- isolated Nb adatom on the bare InAs(110) surface: PBEsol (remark: the same calculation in r2SCAN+rVV10 missed its lab check on metal adatoms; the adatom is metastable, as it's lower once it enters or rearranges the surface; it lies within the top layers, so is no ordinary adatom; functionals disagree on its spin) energy of adsorption from the free atom (negative for stable adsorption) -4.778 eV
- (0001) surface of 4H-SiC with every top-layer Si atom terminated by a single OH, C atom (bonded to H, O and 2 C) of intact adsorbed AlMe2(OiPr), surface concentration Γ = 1.02 nm⁻²: r²SCAN ΔSCF on r²SCAN+rVV10 geometries (remark: its lab check passed, but had no case like this; an idealized termination) C 1s binding energy (referenced to the vacuum level of the adsorbate-free surface, calibrated to one measured line) 291.20 eV, C 1s core-level shift with respect to the substrate line 3.55 eV, initial-state contribution to the C 1s core-level shift relative to the substrate peak 1.72 eV, final-state (screening) contribution to the C 1s binding energy shift from the substrate line 1.83 eV
- the aqueous cleavage of the Si-Si bond of Si(OH)3-SiH2BH3⁻ (a cluster model of boron-doped silicon) by HF2⁻, 3 further explicit waters, etchant at 1 mol/L, associative path: LC-ωPBE-D3(BJ)/SMD//B3LYP-D4 (remark: this method missed its lab check; continuum solvation is poor at so high a charge) ΔG(separated reactants → reactant complex) at 25 °C 20.2 kJ/mol, ΔG‡(TS1) vs. separated reactants (Si–F formation, 25 °C) 68.6 kJ/mol, free energy of the adduct intermediate relative to the isolated reactants at 25 °C 56.4 kJ/mol, free energy of the second transition state (Si–Si bond breaking with hydrogen transfer) with respect to the isolated reactants at 25 °C 147.6 kJ/mol, G_rel of the product complex (25 °C, reference: infinitely separated reactants) -94.9 kJ/mol
- a-InGaZnO (In:Ga:Zn = 10:1:1), O atom (bonded to 3 In at 2.03 to 2.12 Å), defect-free, melt-quenched sample 5: r2SCAN (remark: such values missed their lab check; a learned potential made the glass) nuclear quadrupole coupling constant C_Q of ¹⁷O 4.57 MHz, asymmetry parameter η of the electric field gradient tensor 0.05
- 2H-aluminium nitride, complex of zirconium replacing aluminum and calcium replacing aluminum (Zr_{Al}–Ca_{Al}), charge -1, spin 1/2, about Cs symmetry, nucleus: Al with 4 N at 1.84 to 1.90 Å, 3.21 Å from the atom with the most spin, mean of 2 alike: HSE06 (remark: the isotropic part lacks core polarization) isotropic hyperfine parameter a for ²⁷Al 35.5 MHz, ²⁷Al anisotropic hyperfine constant b (A∥ = a + 2b) 1.96 MHz
- breaking of the silicon-silicon bond in SiF3-SiH2F (a molecular model of silicon) by the HF2⁻ ion in water, associative attack at 1 molar etchant, with 3 more water molecules included explicitly: PBE0-D3(BJ)/SMD//B3LYP-D4 (remark: this method missed its lab check) ΔG(separated reactants → reactant complex) at 25 °C 29.3 kJ/mol, Gibbs energy of activation for TS1 measured from the separated reactants (Si-O formation and H transfer, 25 °C) 31.9 kJ/mol, relative free energy ΔG of the adduct IM1 at 25 °C (separated reactants taken as zero) -6.6 kJ/mol, Gibbs energy of the second transition state relative to the separated reactants (Si-F forms, Si-O breaks and 3 H transfers, 25 °C) 22.5 kJ/mol, ΔG(IM2) relative to isolated reactants (adduct, T = 25 °C) -24.7 kJ/mol, relative Gibbs energy of TS3 at 25 °C (Si-F bond formation and H transfer, separated reactants = 0) -0.6 kJ/mol
- cassiterite (tin(IV) oxide), silver replacing tin (Ag_{Sn}), total spin moment of 0 μB in the +1 charge state and 1 μB in the 0 charge state: HSE06 (remark: such energies were too low in their lab check) Eem^vert (e⁻ capture, initial q = +1) 1.10 eV, E_abs for electron photoemission to the conduction band from q = 0 (vertical) 2.82 eV, vertical excitation energy from the VBM to the defect level, initial charge state +1 1.77 eV
- amorphous In-Zn oxide (In:Zn = 5:1), In atom (bonded to 5 O; 2.84 Å from the defect) at interstitial H (charge -1; as H on metal; nearest metals In at 1.8 Å, In at 2.2 Å, In at 2.8 Å, In at 3.0 Å and In at 3.3 Å): r2SCAN (remark: not checked against measurements; a learned potential made the glass; the structure isn't a minimum in HSE06; usually not the lowest form at this charge; without the cell's charged background, about 0.2 eV higher per unit of positive charge; with the core hole its sign may differ) initial-state contribution to the In 1s binding energy shift from the average over In atoms in the defect-free film -0.22 eV, change in the atom's initial-state In 1s binding energy on introducing the defect 0.02 eV
- initially bare amorphous HfO2 surface with O replaced by 2 F (0.8 per nm²), recoil ejection of F from the surface, F bonded to 2 Hf atoms of the slab and 0.57 Å lower than the highest atom, initial velocity along the outward normal, 1.19 nm² supercell, T = 0 K: r²SCAN molecular dynamics (remark: not checked against measurements; the fragment may still share charge with the slab where its flight was stopped; a learned potential made the glass) threshold recoil energy Eth 9.08 eV, ratio of threshold recoil energy to frozen-atom removal energy 1.22
- displacement of 2 H2O from aqueous [In(H2O)6]³⁺ by one C5H8NO2⁻ anion to form [In(C5H8NO2)(H2O)4]²⁺, ligand, in any protonation state: L-prolinate: ωB97M-V/SMD//B3LYP-D4 with 12 explicit outer waters (remark: this method missed its lab check; the method's mean absolute error on like measurements is 2.5 log units) log K for binding at 25 °C 10.2, standard Gibbs free energy change for the reaction at 25 °C -58.4 kJ/mol
- the gas-phase ion-pair formation e⁻ + V(OH)(OEt)3 → V(OEt)3⁺ + OH⁻ + e⁻: r²SCAN-D4//ωB97X-D3(BJ) (remark: not checked against measurements) thermodynamic threshold energy at 0 K 8.61 eV
- 2H-moly disulfide (P63/mmc, hexagonal), complex of selenium replacing sulfur and nitrogen replacing sulfur (Se_{S}–N_{S}), 2H polytype, at the measured lattice, charge 0, C1 symmetry, local vibrational mode: the 3rd highest of 4: PBEsol harm. freq. 554 cm-1
- SiH3I* → SiH3* + I* on Co/Si-terminated CoSi2(110): rev-vdW-DF2 (remark: not checked against measurements) reaction energy with each species adsorbed separately -0.43 eV
- O vacancy with 2 added H atoms near the amorphous SiO2/amorphous InGaZnO4 interface, 5.6 Å deep in a-SiO2, measured from interface 2: HSE06 (remark: one site in one model; not checked against measurements) −ΔE for the capture of 2 free H atoms, with q = +2 before and after capture 3.89 eV, −ΔE for the capture of 2 free H atoms, with q = 0 before and after capture 5.08 eV
- protonolysis reaction GeCl3I(g) + HI(g) → GeCl2I2(g) + HCl(g): PW6B95-D3(BJ)//ωB97X-D3(BJ) (remark: the same calculation in ωB97M-V missed its lab check on activation energies) activation enthalpy at 298 K relative to the separated reactants on the singlet surface 124.9 kJ/mol
- gas-phase dissociative ionization e⁻ + GeMe3(NiPr2) → GeMe2(NiPr2)⁺ + CH3 + 2 e⁻: ωB97M-V//ωB97X-D3(BJ) (remark: not checked against measurements) thermodynamic threshold energy at 0 K 8.76 eV
- reaction Ir(C2H4)2(Cp)* → Ir(C2H4)2* + (Cp)* on Ir(211): harmonic transition-state theory on RPBE//rev-vdW-DF2 (remark: the saddle has no imaginary mode on a rigid slab; it probably has a faster way to split) log10(k_rev/s⁻¹) at 300 °C, per site at unit coverages 3.9, log10 of the fraction of gas-phase collisions with the surface that lead to reaction at 300 °C 0.0
- wurtzite gallium mononitride, complex of zinc replacing gallium and boron replacing gallium (Zn_{Ga}–B_{Ga}), charge 0, spin 1/2, about C1 symmetry, nucleus: N with 3 Ga at 1.93 to 1.94 Å, with the most spin: r²SCAN on HSE06 geometries (remark: in a test radical the isotropic part was over 25% off the all-electron value) isotropic ¹⁴N hfcc 54.7 MHz, ¹⁴N anisotropic hyperfine constant b (A∥ = a + 2b) 36.2 MHz
- wurtzite AlN alloyed with Zn at 4.17% of the metal sites and O at 4.17% of the non-metal sites, zero stress, single Al46Zn2N46O2 SQS, lowest-energy unconstrained switching path found, 48 f.u. reversed: PBEsol (remark: not checked against measurements) ferroelectric switching energy barrier 88.2 meV per formula unit
- bare Cu(100) slab, N atom (bonded to 2 H and C, and to Cu of the surface) of intact adsorbed aniline, surface concentration Γ = 0.99 nm⁻²: RPBE ΔSCF on r²SCAN+rVV10 geometries (remark: not checked against measurements) core-level N 1s binding-energy shift (relative to N bonded to 2 H and C in gaseous aniline, after adding the adsorbate-free surface's work function) -0.33 eV
- substrate-free 1L-TiS3 with one adsorbed H atom: HSE06 (remark: the same atoms are lower as another defect; a charge is only barely stable; such values missed their lab check) acceptor level (0/-) above Ev 1.00 eV, acceptor level (0/-) below Ec 0.09 eV, (0/-1) transition level referenced to vacuum -4.76 eV
- N on O's site with added F near the interface of amorphous Al2O3 on amorphous InGaZnO4, 6.5 Å into the amorphous InGaZnO4 from interface 1: HSE06 (remark: one site in one model; a metastable level; the glass itself may hold the carrier; includes a wider rearrangement of the stack; its depth differs with its charge; this method missed its lab check) (+1/0) charge transition level above the VBM of amorphous InGaZnO4 2.57 eV
- amorphous In-Ga-Zn oxide (In:Ga:Zn = 1:3:6), O atom (bonded to 1 Ga and 3 Zn; 3.66 Å from the defect) at interstitial H (charge -1; as H on metal; nearest metals In at 1.8 Å, Zn at 1.9 Å, Zn at 2.5 Å, Zn at 3.0 Å and Zn at 3.0 Å): HSE06 on r²SCAN geometries (remark: such values missed their lab check; a learned potential made the glass; usually not the lowest form at this charge; the sign means little, as η is near 1) nuclear quadrupole coupling constant C_Q of ¹⁷O -2.95 MHz
- C2H5 adsorbed on Mo(110) precovered with 2.7 CH2CHCH2 per nm², 1.12 nm² cell: r²SCAN+rVV10//rev-vdW-DF2 (remark: the same calculation in rev-vdW-DF2 missed its lab check on clean surfaces) formation energy relative to CH4(g) and H2(g) 0.66 eV, change in adsorbate binding energy from the clean surface (positive = weakened, negative = strengthened) 0.28 eV